compound & symmetry & case & method & remark & surface energy [J/m²] \\
\hline
Au4Nb (101) surface & No. 139 & slab thickness = 5.7 Å & r2SCAN & - & 1.29 \\
Ga2Au2Y (100) surface & No. 139 & slab thickness = 4.0 Å & r2SCAN & - & 1.13 \\
HgCaSrP2 (100) surface & No. 36 & slab thickness = 8.5 Å & r2SCAN & - & 0.98 \\
Pt2LaGe (100) surface & No. 62 & slab thickness = 11.4 Å & r2SCAN & - & 1.40 \\
In2Pd (010) surface & No. 70 & slab thickness = 12.3 Å & MACE-MPA-0 (machine-learned potential) & - & 0.64 \\
WTiN (110) surface & No. 109 & slab thickness = 8.9 Å & HSE06 & doubtful: it includes the strain energy of another functional's geometry & 3.10 \\
Ni5RhTi6 (100) surface & No. 12 & slab thickness = 19.1 Å & PBEsol & - & 2.07 \\
AlAgCo2 (11-20) surface & No. 187 & slab thickness = 5.3 Å & r2SCAN & - & 1.47 \\
W2TaZrC4 (010) surface & No. 11 & slab thickness = 7.8 Å & PBEsol & - & 3.19 \\
Sn6Cu3Co (001) surface & No. 14 & slab thickness = 18.2 Å & HSE06 & doubtful: it includes the strain energy of another functional's geometry & 0.76 \\
HfZr2Ga2 & P4/mbm & (101) surface, 11.5 Å film & SevenNet-l3i5 (machine-learned potential) & - & 1.56 \\
RhSn2 & I4/mcm & (101) surface, 6.4 Å film & LDA & doubtful: it includes the strain energy of another functional's geometry & 1.16 \\